First-principles data

[r²SCAN] YNi3Zn9 [C2/m]: single-crystal elastic constant C46 = -0.4 GPa
[r²SCAN] Ba3Sr [Cmcm]: nearest-neighbour spacing d(Ba–Ba) = 4.31 Å, minimum barium–strontium bond distance d_min = 4.32 Å
[r²SCAN] Sn3Hf5S [No. 193]: minimum hafnium–sulfur bond distance d_min = 2.61 Å, minimum hafnium–tin bond distance d_min = 2.93 Å, nearest-neighbour spacing d(Hf–Hf) = 2.95 Å
[HSE06] Cs2BeTiS4 [Fddd]: theoretical band gap Eg = 3.2 eV
[r²SCAN] Np2RhKS4 [No. 63]: Vzz at the K nucleus = -0.80 ×10²¹ V/m², EFG asymmetry (K) = 0.22, K quadrupolar coupling magnitude = 1.17 MHz, highest NQR transition frequency for K = 0.589 MHz, Vzz at the Rh nucleus = -6.70 ×10²¹ V/m², EFG asymmetry (Rh) = 0.63
[r²SCAN] Rh3La2GeSi4 [No. 115]: Ge 4s orbital occupancy per atom = 1.3, mean energy of the filled germanium 4s states measured from the Fermi level = -9.00 eV, Ge 4p orbital occupancy per atom = 2.7, mean energy of the filled germanium 4p states measured from the Fermi level = -4.45 eV, Si 3p orbital occupancy per atom = 2.7, mean energy of the filled silicon 3p states measured from the Fermi level = -3.51 eV
[r2SCAN+rVV10] C16H12N2O [P1]: shear modulus G = 3.5 GPa, modulus of elasticity = 9.4 GPa, transverse contraction ratio = 0.35, ρ = 1.29 g/cm^3, incompressibility K = 10.2 GPa, universal elastic anisotropy index = 2.0
[GW (G0W0@r2SCAN)] BaLu2O4 [Pnma]: theoretical direct band gap = 5.42 eV, Z factor at the valence band edge = 0.77, quasi-particle pole strength at the conduction band bottom = 0.84, theoretical band gap with SOC = 5.27 eV, theoretical direct gap Eg,dir with spin-orbit coupling included = 5.27 eV